DFT results

crystal  symmetry  case  functional  remark  result
gallium monophosphide  -  H(i)-V(Ga) complex, charge 0, spin 1, about C3v symmetry, nucleus: P with 1 H at 1.41 Å and 3 Ga at 2.36 Å, 3.94 Å from the atom with the most spin  HSE06  -  net spin on the atom (in its Voronoi cell) 0.005 electrons; net s spin on the atom (in its PAW sphere) -0.001 electrons; net p spin on the atom (in its PAW sphere) 0.003 electrons; net d spin on the atom (in its PAW sphere) 0.001 electrons
NH2/OH/NH-terminated a-Si2N2O (1.7, 3.4 and 3.4 groups/nm², respectively)  -  etch step (*NH)2(*O)SiF + HF(g) + H2O(g) → (*NH)2SiF2 + *OH + H2O(g) (HF breaking the Si-O back bond, with H2O as the proton's relay), Si center with initial d(Si–F) = 1.59 Å, d(Si–O) = 1.64 Å and d(Si–N) = 1.69, 1.71 Å, breaking the 1.64 Å bond, cell area 1.18 nm²  RPBE//r²SCAN+rVV10  not checked against measurements; a proton is already shared or passed in the adsorbed state; one patch of a glass that a learned potential made; one site of one small amorphous model; the surface is metastable, as it has a lower form  co-adsorption energy of both molecules before reaction (negative if bound) -0.78 eV
amorphous mixed oxide of indium, gallium and zinc in the atomic proportions 3:2:1  -  O atom (bonded to 1 In, 2 Ga and 1 Zn at 1.88 to 2.22 Å), pristine, quenched model 4  HSE06 on r²SCAN geometries  such values missed their lab check; a learned potential made the glass  quadrupole coupling C_Q of ¹⁷O 2.79 MHz
low-density a-InGaZnO4 model with ρ = 4.75 g·cm⁻³  -  In atom (neighbours O at 2.09, 2.09, 2.25 and 2.34 Å; H at 1.74 Å; nearest metal Zn at 3.03 Å; 1.74 Å from the defect) at two interstitial H from a split H2 (charge 0; as one H on metal and a hydroxyl; the metals nearest to either H are In at 1.7 Å, Zn at 2.4 Å, Zn at 2.4 Å, In at 2.8 Å and Zn at 3.4 Å)  r²SCAN ΔSCF  not checked against measurements; a learned potential made the glass; the structure isn't a minimum in HSE06  core-level In 3d binding-energy shift (relative to its element's mean in the defect-free film) -0.02 eV
hafnium zirconate  Pc, #7  W(Hf)-La(Zr) complex, polar orthorhombic phase, Hf and Zr in alternate (001) planes, charge -1, spin 1, about C1 symmetry, nucleus: Zr with 7 O at 2.04 to 2.25 Å, 3.43 Å from the atom with the most spin  HSE06  hardly checked against measurements for such a metal; the isotropic part is numerically unsure by about 3 MHz; the isotropic part lacks core polarization  isotropic ⁹¹Zr hyperfine coupling a -5.93 MHz
distorted form of the adsorbate-free c-TaN(100) surface  -  C atom (bonded to 2 H, N and C; one of 4 alike) of intact adsorbed SiH2(NEt2)2, θ = 0.65 nm⁻²  RPBE ΔSCF on r²SCAN+rVV10 geometries  not checked against measurements; the thin slab distorts; the surface is metastable, as it has a lower form; the slab is probably too thin, so it may be 0.4 eV off; the hole is probably overscreened in this small cell  core-level C 1s binding-energy shift (relative to C bonded to 2 H, N and C in gaseous SiH2(NEt2)2, after adding the adsorbate-free surface's work function) -1.15 eV
CH3CH2I(ads) → C2H5(ads) + I(ads) on MeCp-covered Rh(111) (1.9 MeCp/nm²)  -  lateral cell area: 1.57 nm²  r²SCAN+rVV10//rev-vdW-DF2  the same calculation in rev-vdW-DF2 missed its lab check on clean surfaces' barriers; the slab's lower magnetic state isn't used; the clean surface's cell may differ in width  energy of the transition state less that on the clean surface, both relative to the gas 0.19 eV
CH2CHCHC* → CHCHCHC* + H* on Ir(100)  -  -  rev-vdW-DF2  this method missed its lab check  activation barrier from the adsorbed reactant 0.23 eV
amorphous In-Ga-Zn oxide (In:Ga:Zn = 1:3:2)  -  O atom (bonded to 2 Ga and 1 Zn; 3.59 Å from the defect) at an O vacancy (charge 0; the missing O was bonded to 1 Ga and 3 Zn; nearest metals Zn at 1.2 Å, Ga at 1.4 Å, Zn at 3.0 Å, Zn at 3.2 Å and Ga at 3.2 Å)  HSE06 on r²SCAN geometries  such values missed their lab check; a learned potential made the glass; includes a lasting rearrangement of the glass  quadrupole coupling C_Q of ¹⁷O 5.45 MHz
nitrogen-doped t-Hf0.5Zr0.5O2 (P42/nmc), anion-site dopant fraction 3.12%, compensating oxygen-vacancy fraction 1.56% of O sites  -  Hf16Zr16O61N2 SQS supercell, one configuration, matched to the polar phase's (111) plane at 0% biaxial strain, own lowest-energy orientation  r²SCAN+rVV10  -  density 8.284 g/cm³; effective polar phonon frequency 185 cm-1
O vacancy near the amorphous HfO2/amorphous SiO2 interface  -  a-SiO2 side of interface 1, d = 0.8 Å  HSE06  one site in one model; a nearby site is lower; a lower state of another sort isn't counted; includes a wider rearrangement of the stack; an unsure charge correction; this method missed its lab check  transition level above valence band of amorphous HfO2 (0/-2) 5.33 eV
amorphous SiO2 surface with 4.1 OH nm⁻²  -  etch step (*O)2SiF2 + HF(g) + NH3(g) → (*O)SiF3 + *OH + NH3(g) (HF breaking the Si-O back bond, with NH3 as the proton's relay), Si site with initial d(Si–F) = 1.58, 1.58 Å and d(Si–O) = 1.59, 1.61 Å, 1.45 nm² supercell  r²SCAN+rVV10  one patch of a glass that a learned potential made; one site of one small amorphous model; the reference surface relaxed to a lower form; the saddle covers only a later part of the step; the surface is metastable, as it has a lower form  zero-point correction to the activation barrier (from the start of the path) -0.10 eV; zero-point correction to the transition-state energy (relative to the separated reactants) 0.16 eV
clean hexagonal La2O3(0001)  -  C atom (in C5H7O2; bonded to O and 2 C; one of 2 alike) of reacted acetylacetone (enol) (split into C5H7O2 (on La) and H (on O)), θ = 0.83 nm⁻²  r²SCAN ΔSCF on r²SCAN+rVV10 geometries  its lab check passed, but had no case like this; other products may be lower; a little less sure, as it converged slowly  core-level C 1s binding energy (from the vacuum level of the adsorbate-free surface, calibrated to one measured line) 291.69 eV
aqueous cleavage of the Si-Si bond of SiH2(NH2)-SiH3 (a cluster model of silicon-rich nitride) by water  -  3 additional explicit water molecules, pure water, associative mechanism  PBE0-D3(BJ)/SMD//B3LYP-D4  this method missed its lab check; in ωB97M-V/SMD it lies below a neighboring minimum, so is no barrier from that side  Gibbs energy of the third transition state relative to the separated reactants (H transfer, 25 °C) 45.6 kJ/mol
I abstraction from CH3CH2I* forming C2H5* and I* on Mo(110) functionalized with 2.3 acac per nm²  -  1.75 nm² cell, acac: acetylacetonate  harmonic transition-state theory on RPBE//rev-vdW-DF2  the layer rearranges into a higher form than its reference, and a lower one may exist; the layer has a lower arrangement that the search missed  log10 of the backward rate constant in s⁻¹ (300 °C, per site at unit coverages) -8.0
near-interface V_Ge in a SiO2/Si0.5Ge0.5(001) stack (Si0.5Ge0.5 strained to the Si lattice)  -  4.9 Å deep in Si0.5Ge0.5 from interface 2, site coordinated by 2 Ge and 2 Si  HSE06  one site in one model; this method missed its lab check  isotropic Si-29 hyperfine coupling of the atom with the most spin (charge state -3) -304.2 MHz
moly disilicide  P6222, #180  C40-type, [0001] tensile loading, transverse and shear stresses relaxed  r2SCAN  treated as a metal, though r2SCAN gives it a small gap; past the first instability in r2SCAN  shortest Si-Si distance (among the unstrained crystal's neighbours, at the highest stress) 2.55 Å; longest Si-Si distance (among the unstrained crystal's neighbours, at the highest stress) 3.07 Å; shortest Mo-Si distance (among the unstrained crystal's neighbours, at the highest stress) 2.55 Å; longest Mo-Si distance (among the unstrained crystal's neighbours, at the highest stress) 3.07 Å
cadmium(II) telluride  -  As(Te), lowest-energy configuration for each charge state  DD-r²SCAN  not checked against measurements  isotropic principal value of the elastic dipole (positive if it expands the crystal) (charge -1, Fermi level at the valence band top) -4.2 eV
amorphous Ga-Zn mixed oxide with a molar Ga-to-Zn ratio of 2:1  -  Zn atom (bonded to 4 O; 3.57 Å from the defect) at an O vacancy (charge 0; the missing O was bonded to 3 Ga; nearest metals Ga at 1.4 Å, Ga at 1.6 Å, Ga at 2.0 Å, Zn at 3.4 Å and Ga at 3.5 Å)  LAK on r²SCAN geometries  such values missed their lab check; a learned potential made the glass  quadrupole coupling C_Q of ⁶⁷Zn -26.2 MHz
gallium(III) antimonide  -  N(Sb), neutral defects at 1e20 cm⁻³  PBEsol (partly with r²SCAN force constants) + T-matrix and Boltzmann transport  the same calculation in r2SCAN missed its lab check; the host's gap nearly or wholly closes in this functional; sensitive to a small gap between the defect's levels  mean phonon-defect scattering rate from the force-constant change alone (0.5 THz) 0.014 ns⁻¹; mean phonon-defect scattering rate from the force-constant change alone (1 THz) 1.0 ns⁻¹; mean phonon-defect scattering rate from the force-constant change alone (1.5 THz) 36 ns⁻¹; mean phonon-defect scattering rate from the force-constant change alone (2 THz) 89 ns⁻¹; mean phonon-defect scattering rate from the force-constant change alone (3 THz) 7.8 ns⁻¹
an extra Co atom in hydrogenated amorphous silicon carbonitride (SiCN:H) with 21% H  -  charge +3, Fermi level at mid-gap, mean over cells' lowest sites  DD-PBE0 on r²SCAN geometries  not checked against measurements; the glass is a bond-switching model; the guest binds to a flaw of the glass in some cells; the glass settled further in some cells  solution energy (against a free Co atom) 0.59 eV
gas-phase oxygen transfer Ir(C2H4)(acac) + N2O → IrO(C2H4)(acac) + N2  -  acac: acetylacetonate  ωB97X-D3(BJ)  -  reaction entropy at 298 K and 1 bar 0.1 J/(mol K); zero-point contribution to the reaction enthalpy -5.8 kJ/mol
free-standing HfO2 slab (parent phase: antipolar orthorhombic Pbca, orientation: (001), cation layers: 6)  -  bare surfaces, (hkl) referred to 10.0 × 5.2 × 5.0 Å, 1 Ti-for-Hf substitution per 52 Å² cell, dopants in the middle layers  LDA on r²SCAN+rVV10 geometries  not checked against measurements  solution energy (taking up rutile TiO2 and giving off monoclinic HfO2) 0.350 eV per Ti; magnitude of the change on doping in the vacuum-level step 0.19 eV
Al3InAs4  P-43m, #215  Ru(i), atomically ordered alloy  r²SCAN with HSE06 band edges  a lower state may be missing; less sure for a partly filled d or f shell; a charge may not be stable  transition level above valence band (0/-2) 1.97 eV; transition level below conduction band (0/-2) 0.18 eV
hydroxylated wurtzite ZnO(0001) (5.6 bridging OH/nm²)  -  surface Zn atom (bonded to H and 3 O; 1.1 Å below the adsorbate-free surface's top heavy atom) beside reacted SiH3(NiPr2) (split into C6H16NSi (on O) and H (on Zn)), θ = 0.92 nm⁻²  PBEsol ΔSCF on r²SCAN+rVV10 geometries  its lab check passed, but had no case like this; the slab has an unscreened polarization field; the slab's own field lowers the top's lines by roughly 0.2 eV against the substrate's; other products may be lower  core-level Zn 2p3/2 binding-energy shift (relative to the substrate's own line) 0.00 eV
solid Al2(tBu)4(CH5N2)2 (CH5N2 has SMILES CN[NH-])  -  molecular crystal, sp. gr. P21/c, Z(primitive) = 4, assumed isotypic with the Ga analogue  rev-vdW-DF2  -  mean Al-C bond length 2.025 Å; mean Al-N bond length 1.997 Å; shortest intermolecular H-H contact 2.01 Å; shortest intermolecular C-H contact 2.82 Å; shortest intermolecular N-H contact 2.77 Å
germanium  -  S(Ge)-Bi(Ge) complex, at the measured lattice, charge -1, atom: Ge with 1 S at 2.27 Å and 3 Ge at 2.42 to 2.49 Å, 2.3 Å from the defect  r²SCAN ΔSCF  such values missed their lab check; one k-point can split like atoms by about 0.3 eV  core-level Ge 2p binding-energy shift (relative to the perfect crystal) 0.16 eV; initial-state part of the Ge 2p shift (relative to the perfect crystal) 0.14 eV; final-state (screening) part of the Ge 2p shift (relative to the perfect crystal) 0.02 eV
a single Sn adatom on Si(111), with one CH3 on each top Si atom  -  unreacted with the surface  r²SCAN+rVV10  this method missed its lab check  binding energy against the free atom (positive if bound) 0.42 eV
reaction H2* → 2 H* on Si-terminated tetragonal WSi2(112) precovered with 9.6 Cl per nm²  -  lateral cell area: 1.24 nm²  rev-vdW-DF2  this method missed its lab check on clean surfaces' barriers; the barrier may be far too high, as the path may not begin at the reactant's lowest pose; the saddle has no imaginary mode on a rigid slab; the surface itself rearranges; counts from the reactant's rearranged layer; the search may have missed a lower arrangement of the layer; may include a further rebuilding of the surface; DFT didn't follow the whole path  energy of the transition state relative to the gas-phase reactant 0.60 eV
silicon at a coherent Σ3 (111)[1-10] twin boundary in face-centered cubic aluminum  -  substitutional solute on the Al site, 7.24 atoms nm⁻²  r2SCAN  the solute's site lies off the boundary plane  shortest Si-Al distance 2.77 Å; shortest Si-Si distance 2.82 Å; expansion normal to the boundary, relative to the clean one -0.16 Å
amorphous In-Ga-Zn oxide (In:Ga:Zn = 2:1:3)  -  In atom (neighbours O at 2.09, 2.12, 2.17, 2.23, 2.26 and 2.35 Å; nearest metal In at 3.21 Å), defect-free, quenched sample 7  r²SCAN ΔSCF  not checked against measurements; a learned potential made the glass  core-level In 3d binding-energy shift (relative to its element's mean in the defect-free film) -0.29 eV
amorphous In-Ga mixed oxide with a molar In-to-Ga ratio of 3:1  -  In atom (bonded to 5 O; 2.44 Å from the defect) at an O vacancy (charge +2; the missing O was bonded to 3 In; nearest metals In at 2.2 Å, In at 2.3 Å, In at 2.4 Å, Ga at 3.6 Å and Ga at 3.8 Å)  LAK on r²SCAN geometries  such values missed their lab check, which had only other elements; a learned potential made the glass; includes a lasting rearrangement of the glass  quadrupole coupling C_Q of ¹¹⁵In 286 MHz